Calculated properties

[HSE06 on r2SCAN geometries] amorphous mixed oxide of indium, gallium and zinc in the atomic proportions 4:1:1, O atom (bonded to 2 In and 2 Ga; 2.88 Å from the defect) at interstitial H (charge +1; as a hydroxyl; nearest metals In at 2.5 Å, In at 2.6 Å, In at 2.6 Å, In at 2.7 Å and Ga at 2.8 Å) (remark: such values missed their lab check; a learned potential made the glass): NQCC C_Q for ¹⁷O = 1.15 MHz
[harmonic transition-state theory on RPBE//rev-vdW-DF2] elementary step Ir(CH2CHCH2)(CO)3* → Ir(CH2CHCH)(CO)3* + H* on CO-covered Ir(111) with 5.6 preadsorbed CO per nm², supercell area of 1.61 nm² (remark: a bond is so stretched that an adsorbate may be little more than its pieces; a ligand is bound by another atom than usual; an adsorbed state may be short-lived; the barrier may be far too high, as the path may not begin at the reactant's lowest pose; may be too fast, as any rise to the separated fragments isn't counted): log10 kf(200 °C) in s⁻¹ = 2.0, log10 kf(300 °C) in s⁻¹ = 3.9, log10 kf(400 °C) in s⁻¹ = 5.2
[LAK on r2SCAN geometries] Ga-Zn-O in the amorphous phase (Ga:Zn at. ratio 2:1), O atom (bonded to 3 Ga; 2.59 Å from the defect) at an O vacancy (charge 0; the missing O was bonded to 3 Ga; nearest metals Ga at 1.4 Å, Ga at 1.5 Å, Ga at 2.8 Å, Ga at 3.4 Å and Ga at 3.6 Å) (remark: such values missed their lab check; a learned potential made the glass; includes a lasting rearrangement of the glass): NQCC C_Q for ¹⁷O = 6.17 MHz
[r2SCAN ΔSCF] amorphous Ga2O3 (a-Ga2O3), O atom (neighbours Ga at 1.77 Å (which has 4 O), Ga at 1.90 Å (5 O), Ga at 1.97 Å (6 O); 2.58 Å from the defect) at interstitial H (charge -1; as H on metal; nearest metals Ga at 1.6 Å, Ga at 2.0 Å, Ga at 3.1 Å, Ga at 3.6 Å and Ga at 3.6 Å) (remark: not checked against measurements; a learned potential made the glass; usually not the lowest form at this charge; without the cell's charged background, about 0.2 eV higher per unit of positive charge): O 1s XPS binding energy shift vs. the mean over O atoms in the defect-free film = -0.56 eV
[r2SCAN+rVV10] bare Mo(110), C atom (bonded to 3 C and O) of intact adsorbed tBuOH, coverage 0.89 per nm²: smallest bonded C–C distance = 1.51 Å, maximum bond distance r_max(C–C) = 1.52 Å, d_C-O = 1.51 Å, height relative to the topmost heavy atom of the surface before adsorption = 3.3 Å
[LAK on r2SCAN geometries] amorphous mixed oxide of indium, gallium and zinc in the atomic proportions 2:3:1, In atom (neighbours O at 2.13, 2.18, 2.22, 2.25 and 2.41 Å; H at 1.90 Å; nearest metal Zn at 3.20 Å; 1.9 Å from the defect) at interstitial H (charge -1; as H on metal; nearest metals In at 1.9 Å, In at 2.0 Å, Ga at 3.0 Å, Ga at 3.2 Å and In at 3.4 Å) (remark: such values missed their lab check, which had only other elements; a learned potential made the glass; the structure isn't a minimum in HSE06; usually not the lowest form at this charge): ¹¹⁵In quadrupolar coupling constant C_Q = -234 MHz, EFG asymmetry parameter η = 0.63
[HSE06 on r2SCAN+rVV10 geometries] Mg-alloyed rock-salt CaO containing 1 Mg in place of Ca per 16 formula units, stress-free, space group Im-3m (remark: not checked against measurements): computed band gap Eg = 5.43 eV
[r2SCAN ΔSCF on HSE06 geometries] Al2O3/Si(001) interface, O atom (bonded to 2 Al at 1.72 to 1.76 Å with an angle of 139°; 3.2 Å from the defect's centre; 1.9 Å into the amorphous Al2O3 from the interface) at a Si dangling bond (backed by three Si) with P in place of the Si (charge 0; 0.7 Å into the Si from the interface) in a stack (remark: atoms' shifts narrowly missed their lab check; one small model of the interface): O 1s core-electron binding energy shift (ΔCEBE), zeroed at the interior average of the amorphous Al2O3 film without the defect = -2.20 eV